Simulation summary

We ran r²SCAN+rVV10//rev-vdW-DF2 on decomposition of adsorbed CH3NC(CH3)(O)NCH3 to adsorbed CH3NC(CH3)O and adsorbed CH3N on the Ru(10-15) surface (remark: the same calculation in rev-vdW-DF2 missed its lab check) and found that its activation barrier from the adsorbed reactant is 0.61 eV.